First-principles data

Formula  Symmetry  Case  Functional  Remark  Highest-frequency Γ mode without LO–TO splitting [cm⁻¹]
ZrSn2S4Se2  Cm  (010)-plane biaxial strain: +1.5%, cell clamped out of plane  rVV10  without LO-TO splitting  304
Zr3Ga5  Pmmm  -  PBEsol  without LO-TO splitting  247
MgSn2Sb2  Cmc21  -  MACE-MPA-0 (machine-learned potential)  without LO-TO splitting  181
PtCo4Pd  P2/m  on the lattice of MnCo4Pd  PBEsol  without LO-TO splitting  327
SbSO  I4/mmm  -1% uniaxial strain along [110]  HSE06  without LO-TO splitting  540
CdSiBi2  I-42d  under uniaxial strain of +2% in the [100] direction, other dimensions fixed  PBEsol  without LO-TO splitting  288
SrW2O6  C2/m  -1.5% biaxial strain in the (001) plane, other dimensions held  PBEsol  without LO-TO splitting  777
Hf5Ga2C3  R-3m  -  PET-OMAD-S (machine-learned potential)  without LO-TO splitting  628
CaSnSeO6  P312  -  r2SCAN+D3(BJ)  without LO-TO splitting  687
LiCaRuGa3  R3m  under biaxial strain of +0.75% in the (0001) plane  HSE06  without LO-TO splitting  365
RbScTe2  R-3m  uniaxially strained by -0.5% along [1-100]  r²SCAN  without LO-TO splitting  236
LaAuS2  Pnnm  -  PET-OMat-S (machine-learned potential)  without LO-TO splitting  330
Sr2AuSi  Amm2  -  PBEsol  without LO-TO splitting  281
Be2Cd3Se2Te3  Imm2  at 2 GPa  PBEsol  without LO-TO splitting  494
CsRbSe  F-43m  -  r²SCAN  without LO-TO splitting  94
Al4NPAs2  I-4  -  PET-OMAD-S+D3(BJ) (machine-learned potential)  without LO-TO splitting  597
GaAlSe3  R3c  -  PBEsol  without LO-TO splitting  306
GeC2O4  C2/c  -  rVV10  without LO-TO splitting  1591
CuZn2GaTe4  I-42m  under biaxial strain of +0.8% in the (100) plane  MACE-MPA-0 (machine-learned potential)  without LO-TO splitting  184
Sr2Ni2Ru2Si3Ge  C2  -1.5% biaxial strain in the (001) plane  r²SCAN  without LO-TO splitting  421
Ca2CdNi2  Immm  -  HSE06  without LO-TO splitting  201
BeCd3STe3  R3m  -  PBEsol  without LO-TO splitting  463
orthorhombic cesium lead bromide  -  uniaxially strained by +1.6% along [010]  PBEsol  without LO-TO splitting  145
Rb2GeF2Cl4  I4/mmm  -  LDA  without LO-TO splitting  573